DFT results

Compound & Symmetry & System & Functional & Result & measured \\
\hline
TiLi$_4$S$_4$ & Fmm2, orthorhombic & without spin polarization & r2SCAN+rVV10 & crystallographic density D$_x$ 1.96 g/cm3; cohesive energy E$_c$ 4.11 eV per atom & - \\
Cu2Be3Te4 & P-43m & - & DFT (r2SCAN) & crystallographic density D$_x$ 5.54 g/cm3; energy relative to competing phases 143 meV atom⁻¹; cohesive energy E$_c$ 3.33 eV per atom & - \\
defect chalcopyrite Ga$_2$CdTe$_4$ & - & - & DFT (PBE) & crystallographic density D$_x$ 5.37 g/cm3; energy relative to competing phases -17 meV atom⁻¹; cohesive energy E$_c$ 2.62 eV per atom & density 5.77 g/cm³ (defect chalcopyrite) \\
Nb$_2$TiMgN$_4$ & Pnnm, orthorhombic & - & DFT (r2SCAN) & crystallographic density D$_x$ 6.48 g/cm3; cohesive energy E$_c$ 6.35 eV per atom; DOS at E$_F$ 0.032 per eV per atom & - \\
ThMnI$_6$ & R-3, rhombohedral & - & r2SCAN+U & crystallographic density D$_x$ 4.44 g/cm3; energy relative to competing phases 30 meV atom⁻¹ & - \\
TcIrFe$_2$O$_8$ & P2, monoclinic & - & hybrid DFT (HSE06) & crystallographic density D$_x$ 7.06 g/cm3 & - \\
RuMn$_2$SbO$_6$ & P1, triclinic & - & r2SCAN+U & crystallographic density D$_x$ 6.12 g/cm3; energy relative to competing phases 56 meV atom⁻¹ & - \\
OsLa$_3$Ca$_6$ & P6$_3$/mmc, hexagonal & - & DFT (r2SCAN) & crystallographic density D$_x$ 3.51 g/cm3; cohesive energy E$_c$ 3.29 eV per atom & - \\
InAuHf & F-43m, cubic & - & DFT (r2SCAN) & crystallographic density D$_x$ 12.25 g/cm3; energy relative to competing phases -77 meV atom⁻¹; cohesive energy E$_c$ 4.58 eV per atom & - \\
Li$_3$N & P-3c1, trigonal & - & DFT (r2SCAN) & crystallographic density D$_x$ 1.71 g/cm3; cohesive energy E$_c$ 2.82 eV per atom & Li3N (P6/mmm): density 1.3 g/cm³ \\
LiSbO$_3$ & Pnna, orthorhombic & - & DFT (r2SCAN) & crystallographic density D$_x$ 5.42 g/cm3; energy relative to competing phases -51 meV atom⁻¹; cohesive energy E$_c$ 4.38 eV per atom & - \\
CoO(OH)·H$_2$O & P1, triclinic & without spin polarization & r2SCAN+rVV10 & crystallographic density D$_x$ 3.79 g/cm3; cohesive energy E$_c$ 4.09 eV per atom & Co(OH)3 (phase not stated): density 4.46 g/cm³ \\